Simulation summary

compound	symmetry	theory	cell volume per atom [Å³/atom]
Al2SiTe	I-42d	r2SCAN	26.4